Simulation summary

Task: estimate the vdW-DF3-opt1 result for tetragonal V2Pb (I4/mmm) (same cell size and shape as Ta2Pb).
Answer: DOS near E_F (about ±0.2 eV) 0.870 states/eV per atom and ⟨v_F⟩ 2.776 10⁵ m/s